DFT results

crystal & symmetry & case & theory & remark & highest phonon wavenumber at q = 0 (without LO–TO splitting) [1/cm] \\
\hline
Hf₂TaZr₃N₆ & R32, No. 155 & - & DFT (PBEsol) & without LO-TO splitting & 657 \\
cadmium metasilicate & Ibam, No. 72 & - & DFT (PBEsol) & without LO-TO splitting & 971 \\
TiMnRhSi & F-43m & - & HSEsol & without LO-TO splitting & 326 \\
La₂ZrTiGe₂ & Immm, No. 71 & - & r2SCAN meta-GGA & without LO-TO splitting & 218 \\
iron monoboride & P6̄m2, No. 187 & - & HSE06 hybrid DFT & without LO-TO splitting & 649 \\
SnZnTe₂ & R3m, No. 160 & - & rev-vdW-DF2 & without LO-TO splitting & 196 \\
Ba₂MgTe₂Cl₂ & I4/mmm, No. 139 & - & PET-OMAD-S (machine-learned potential) & without LO-TO splitting & 234 \\
Ca₄PSbBr₂ & P2/m, No. 10 & - & DFT (PBEsol) & without LO-TO splitting & 254 \\
BeCd₃O₄ & I4̄2m, No. 121 & on the lattice of BeZn3O4 & r2SCAN meta-GGA & without LO-TO splitting & 1020 \\
CsAlTe2 & C2/c & - & r2SCAN+D3(BJ) & without LO-TO splitting & 361 \\
HfZrGe₂O₈ & I4̄m2, No. 119 & -1.5% biaxial strain in the (100) plane & DFT (PBEsol) & without LO-TO splitting & 921 \\
RbTlSn₂Cl₆ & R3, No. 146 & on the lattice of RbTlPb2Cl6 & PET-OMAD-S (machine-learned potential) & without LO-TO splitting & 237 \\
Cu₂MgSnSSe₃ & Cm, No. 8 & - & DFT (PBEsol) & without LO-TO splitting & 331 \\
Fe2Rh & Fd-3m & - & r2SCAN meta-GGA & doubtful; without LO-TO splitting & 477 \\
sulphuryl chloride & Fdd2, No. 43 & at 2 GPa & rVV10 & without LO-TO splitting & 1334 \\
TaMo2 & P4/mmm & - & EAM (force field) & without LO-TO splitting & 219 \\
ZrSnS₂Se₂ & Cm, No. 8 & - & r2SCAN+D3(BJ) & without LO-TO splitting & 317 \\
NiCu2 & I4/mmm & -2.4% uniaxial strain along [110] & vdW-DF-C09 & without LO-TO splitting & 268 \\
CsRb2NbSe3Te & Cm & +3% uniaxial strain along [010] & HSE06 hybrid DFT & without LO-TO splitting & 323 \\
molybdenum diphosphide & Cmc2₁, No. 36 & - & DFT-LDA & without LO-TO splitting & 541 \\
SrMg₄Sc & F4̄3m, No. 216 & - & r2SCAN meta-GGA & without LO-TO splitting & 322 \\
Cd2Al2Se5 & P-3m1 & on the lattice of Mg2Al2Se5 & SevenNet-l3i5+D3(BJ) (machine-learned potential) & without LO-TO splitting & 475 \\
SrAuSn & P6₃/mmc, No. 194 & - & DFT (PBEsol) & doubtful: it relaxed to a cell whose proportions differ from the given one's by over 8%; without LO-TO splitting & 155 \\
C4O6 & P21/c & - & r2SCAN+D3(BJ) & without LO-TO splitting & 1920 \\